DFT results

Task: estimate the DFT-r2SCAN result for oxygen vacancy in amorphous InGaZnO4 (sample #4 (168 atoms), Fermi level at the CBM, relative to ½O2) (remark: a learned potential made the glass; not checked against measurements).
Answer: ΔEf of the most stable configuration among the sites, q = +2 2.12 eV and ΔEf of the most stable configuration among the sites, q = 0 2.98 eV